Calculated properties

* amorphous InGaZnO4 with 6.9 OH/nm², loss peak (mostly the O-H stretch of hydrogen-bonded OH bonded to Ga and In) in the infrared difference spectrum (after less before, reacting groups only, field normal to the surface, 20 cm-1 line width) of the step O-H* + O-WF5* → (O)2WF4* + HF (earlier: WF6 binds at O-H and loses F as HF), in-plane cell area of 1.2 nm²: r²SCAN+rVV10 (remark: such values missed their lab check in r2SCAN+rVV10; one small patch, and a learned potential made the glass; the product may have lower forms) harm. freq. 3262 cm^-1
* wurtzite gallium mononitride (No. 186), defect pair of a fluorine dopant on a nitrogen site and a phosphorus dopant on a nitrogen site, charge +2, Cs symmetry, local vibrational mode: the 3rd highest of 4, in a phonon gap: HSE06 at r²SCAN's lattice (remark: its lab check passed, but had no case like this) harmonic vibrational frequency (72-site supercell, single k-point) 457 cm^-1
* hydroxylated (001) face of monoclinic-phase ZrO2 with bridge-bonded OH at an areal density of 7.5 nm⁻², band of the symmetric Si-C stretch of CH3 bonded to Si (one mode per cell) at the reacting site after the step O-H* + SiMe3(NMe2) → O-SiMe3* + HNMe2, in-plane cell area of 1.1 nm²: r²SCAN+rVV10 (remark: such values missed their lab check in r2SCAN+rVV10; the product may have lower forms) harm. freq. 621 cm^-1, harmonic frequency of the deuterated isotopologue (D replacing H) 548 cm^-1
* wurtzite ZnO (P63mc), Li on Zn's site next to interstitial Li, charge 0, Cs symmetry, local vibrational mode: the highest of 8, shared by the defect's Li and Li: HSE06 at r²SCAN's lattice (remark: its lab check passed, but had no case like this; the structure may be metastable in r2SCAN) harm. freq. 727 cm^-1
* theta-Al2O3 (C2/m), Mg on Al's site next to N on O's site, charge +1, at a 3-fold site of O, C1 symmetry, local vibrational mode: the only one, mainly a stretch of O-N: PBEsol at r²SCAN's lattice (remark: its lab check passed, but had no case like this) harm. freq. 1045 cm^-1
* (0001)-oriented β-Si3N4 with 6.0 NH2 and 6.0 NH surface species per nm², band of the antisymmetric Si-O stretch of O bonded to C and Si (mixed with the skeletal bend at Si bonded to C, N and two O; one mode per cell) at the reacting site after the step N-H* + Si(nPr)(OMe)3 → N-Si(nPr)(OMe)2* + MeOH, in-plane cell area of 1.5 nm²: rev-vdW-DF2 (remark: such values missed their lab check in r2SCAN+rVV10; the product may have lower forms) harm. freq. 800 cm^-1
* diamond-cubic Ge (Fd-3m), Ga on Ge's site next to Si on Ge's site, at the measured lattice, charge -1, C3v symmetry, local vibrational mode: the highest of 2, mainly a stretch of Ga-Si: RPBE harmonic vibrational frequency (64-site supercell, single k-point) 395 cm^-1
* cubic yttrium sesquioxide (No. 206), defect pair of a nitrogen dopant on an oxygen site and a silicon dopant on an yttrium site, charge 0, C1 symmetry, local vibrational mode: the 2nd highest of 4, mainly a stretch of O-Si: r2SCAN (remark: its lab check passed, but had no case like this) harm. freq. 714 cm^-1, ν̃_harm (¹⁴N → ¹⁵N at the defect's N) 713 cm^-1, harmonic wavenumber for ²⁸Si → ³⁰Si isotopic substitution at the Si atom of the defect 710 cm^-1, harmonic vibrational frequency with ¹⁸O substituted for ¹⁶O at an O site 1.72 Å from the defect Si atom 690 cm^-1
* amorphous SiO2 with 4.1 OH/nm², band of the Si-O stretch of OH bonded to Si (mixed with the bend of OH bonded to Si; motion of the slab's own bonds; the higher in wavenumber of 2 such; one mode per cell) at the reacting site after the step O-H* + SiMe3(OEt) → O-SiMe2(OEt)* + CH4, in-plane cell area of 1.5 nm²: rev-vdW-DF2 (remark: such values missed their lab check in r2SCAN+rVV10; one small patch, and a learned potential made the glass; the product may have lower forms) harm. freq. 975 cm^-1
* clean Si(001)-(2×1) surface, band of the rock of GeH2 bonded to Ge (mixed with the rock of GeH2 bonded to two Ge; one mode per cell) at the reacting site after the step Ge2H6(g) → Ge2H5* + H* (at neighbouring atoms of two dimers in one row (bare Si and bare Ge)), in-plane cell area of 2.4 nm²: PBEsol (remark: the product may have lower forms) harm. freq. 399 cm^-1
* MgO (Fm-3m), N on O's site, charge +4, Cs symmetry, local vibrational mode: the 2nd highest of 4, an asymmetric O-N-O stretch: RPBE at r²SCAN's lattice (remark: its lab check passed, but had no case like this) harm. freq. 807 cm^-1
* H2S-covered zinc-blende ZnS(110) (one molecule per topmost Zn, degree of dissociation into SH and H equal to 1/3), band of the wag of SH2 bonded to Zn (the lower in wavenumber of 2 such; one mode per cell) at the reacting site before the step S-H* + MoO2Cl2 → S-MoO2Cl* + HCl, in-plane cell area of 1.2 nm²: PBEsol harm. freq. 563 cm^-1
* 4H-carborundum (No. 186), defect pair of a magnesium dopant on a silicon site and a silicon-on-carbon antisite, 4H polytype, charge -1, C3v symmetry, local vibrational mode: the highest of 4, mostly of atoms other than the defect's Mg, 2-fold degenerate: PBEsol at r²SCAN's lattice (remark: may lie within the host's longitudinal optical band) harm. freq. 953 cm^-1
* 2H-MoS2 (P63/mmc), F on S's site next to O on S's site, 2H polytype, at the measured lattice, charge -1, Cs symmetry, local vibrational mode: the 3rd highest of 4: HSE06 (remark: may lie within the host's longitudinal optical band) harm. freq. 496 cm^-1
* zincblende gallium monoarsenide (No. 216), defect pair of a carbon dopant on an arsenic site and a lithium interstitial defect, charge 0, C3v symmetry, local vibrational mode: the 3rd highest of 4, 2-fold degenerate: RPBE at r²SCAN's lattice harmonic vibrational frequency (64-site supercell, single k-point) 410 cm^-1
* hydroxylated (0001) face of La2O3 in the hexagonal phase with an areal density of 10.0 OH per nm², band of the bend of OH bonded to three La (mixed with the bend of OH bonded to two La; the 2nd highest in wavenumber of 4 such; one mode per cell) at the reacting site before the step O-H* + HfCl4 → O-HfCl3* + HCl, in-plane cell area of 1.2 nm²: rev-vdW-DF2 (remark: such values missed their lab check in r2SCAN+rVV10; one of several forms of this termination) harm. freq. 665 cm^-1
* cubic scandium sesquioxide, defect pair of an aluminum dopant on a scandium site and a vacancy on the scandium sublattice, charge 0, C1 symmetry, local vibrational mode: the highest of 2 found about its light atoms, mainly a stretch of O-O: RPBE at r²SCAN's lattice (remark: its lab check passed, but had no case like this) harm. freq. 1082 cm^-1
* zinc-blende GaP (F-43m), O on P's site next to O on P's site, charge +2, C2v symmetry, local vibrational mode: the 2nd highest of 6 found about its light atoms, shared by the defect's O and O: RPBE at r²SCAN's lattice harmonic vibrational frequency (64-site supercell, single k-point) 410 cm^-1
* HfO2(-111) (monoclinic, hydroxylated, terminal OH 2.3/nm², bridging OH 2.3/nm²), gain peak (mostly the O-H stretch of hydrogen-bonded OH bonded to two Hf; the higher in wavenumber of 2 such) in the infrared difference spectrum (after less before, reacting groups only, field normal to the surface, 20 cm-1 line width) of the step O-H* + O-Hf(OH)3* → (O)2Hf(OH)2* + H2O (earlier: HfCl4 binds at O-H and loses Cl as HCl, then H2O replaces the grafted group's Cl with OH, releasing HCl (three times)), in-plane cell area of 1.3 nm²: r²SCAN+rVV10 (remark: such values missed their lab check in r2SCAN+rVV10; the product may have lower forms) harm. freq. 3647 cm^-1
* cuprite (red copper oxide), defect pair of a chlorine dopant on an oxygen site and a hydrogen interstitial defect, charge -2, C1 symmetry, local vibrational mode: the highest of 3, mainly a stretch of Cu-H: HSE06 at r²SCAN's lattice (remark: the structure may be metastable in r2SCAN) harm. freq. 1652 cm^-1
* W(110) with O occupying threefold hollows at half-monolayer coverage, (2×1), band of the antisymmetric C-H stretch of CH3 bonded to N (3 modes per cell) at the reacting site after the step SiMe3(NMe2) → SiMe3* + NMe2*, in-plane cell area of 1.1 nm²: PBEsol (remark: such values missed their lab check in r2SCAN+rVV10; the product may have lower forms) intensity-weighted band centre (harmonic) 2982 cm^-1
* bixbyite diindium trioxide, defect pair of a zirconium dopant on an indium site and the oxygen self-interstitial, charge -1, C1 symmetry, local vibrational mode: the highest of 5: PBEsol at r²SCAN's lattice (remark: its lab check passed, but had no case like this) harmonic vibrational frequency (80-site supercell, single k-point) 732 cm^-1
* c-boron monoarsenide, hydrogen interstitial defect, charge -1, C3v symmetry, local vibrational mode: the 4th highest of 4, mostly of atoms other than the defect's H, in a phonon gap: r2SCAN (remark: its lab check passed, but had no case like this) harm. freq. 381 cm^-1, harmonic wavenumber with deuterium substituted for the hydrogen atom of the defect 372 cm^-1, harmonic frequency with ¹⁰B replacing one ¹¹B atom 1.20 Å from the defect's H 397 cm^-1
* pristine Ir(111), band of the bend of CH bonded to two C and Co (the 5th highest in wavenumber of 6 such; 2 modes per cell) at the reacting site after the step CoCp(CO)2 → Co(C5H5)(CO)* + CO*, in-plane cell area of 1.0 nm²: rev-vdW-DF2 (remark: such values missed their lab check in r2SCAN+rVV10; the product may have lower forms) intensity-weighted band centre (harmonic) 918 cm^-1